DFT (r2SCAN) gives CaMgRh$_2$O$_5$ in #10 a density ρ of 6.10 g cm⁻³, an energy relative to competing phases of 41 meV atom⁻¹ and a cohesive energy of 5.12 eV per atom. DFT (r2SCAN) gives Co$_4$Mn$_4$Si$_7$PN$_{16}$ in #1 a cell volume per atom of 10.4 Å³/atom. r2SCAN+U predicts that NaMn$_4$FeW$_2$O$_{12}$ in #1 (remark: the magnetic order is undecided) has a net magnetization of 0.75 μB/atom. DFT (r2SCAN) predicts that Y$_4$B$_3$ in #139 has a formation enthalpy of -0.29 eV per atom. DFT (r2SCAN) gives NiB in #194 a net magnetization of 0.00 μB/atom. DFT (r2SCAN) gives W$_2$Be$_3$Si in #194 a density ρ of 10.74 g cm⁻³, an energy relative to competing phases of 24 meV atom⁻¹, a cohesive energy of 5.63 eV per atom and a density of states at the Fermi level of 0.26 per eV per atom. DFT (r2SCAN) predicts that SrW$_4$Ge in #51 has a formation enthalpy of -0.13 eV per atom. r2SCAN+U predicts that Pr$_4$Co$_3$O$_{10}$ in #14 (remark: 4f moments left out; the magnetic order is undecided) has a net magnetization of 0.41 μB/atom.